DFT results

Calculations on Cr substituting for Ga at a mixed (a+c) threading dislocation in gallium mononitride (GaN) (P6<sub>3</sub>mc) (b = (1/3)⟨11-23⟩, u = [0001], gliding on (1-100), lowest-energy core of those found, linear defect density 1/(10.4 Å)) with HSE06 on r2SCAN geometries (remark: not checked against measurements) yield a thermodynamically stable defect charge state at the core, midgap Fermi level of 0.00 e, a ground-state charge of the defect in bulk material away from the dislocation, E<sub>F</sub> at the middle of the band gap of 1 e, a Fermi level above the bulk VBM at which the defect at the core changes between charge states +3 and +2 of 1.09 eV, a Fermi level above the bulk VBM at which the defect at the core changes between charge states +2 and 0 of 1.53 eV, a Fermi level above the bulk VBM at which the defect at the core changes between charge states 0 and -1 of 2.62 eV and a bulk defect level (+1/0) above E<sub>v</sub> of 2.01 eV. With DD-PBE0 on r2SCAN geometries, we obtain for an extra Ga atom in hydrogenated amorphous silicon carbonitride (SiCN:H) with 39% H (Fermi level at mid-gap) (remark: not checked against measurements; the glass is a bond-switching model) a most stable charge state of 1 e. With HSE06 on r2SCAN geometries, we obtain for Ti_Si at the C-core 90° Shockley partial in the basal plane of carborundum (SiC) (P6<sub>3</sub>mc) (4H polytype, Burgers vector 1/3⟨1-100⟩, line along ⟨11-20⟩, glide plane (0001), core structure: glide set, with the single-period reconstruction, one defect per 12.3 Å of line) (remark: not checked against measurements) a thermodynamically stable defect charge state at the core, midgap Fermi level of 0.00 e, a ground-state charge of the defect in bulk material away from the dislocation, E<sub>F</sub> at the middle of the band gap of 0.00 e, a Fermi level above the bulk VBM at which the defect at the core changes between charge states 0 and -1 of 2.36 eV, a Fermi level above the bulk VBM at which the defect at the core changes between charge states -1 and -2 of 2.47 eV and a bulk defect level (0/-1) above E<sub>v</sub> of 3.00 eV. With PBEsol on r2SCAN geometries, we obtain for an interstitial Al atom in normal-density a-SiO<sub>2</sub> generated by bond switching (E<sub>F</sub> halfway between the valence and conduction band edges) (remark: not checked against measurements; the glass is a bond-switching model) a most stable charge state of 1 e.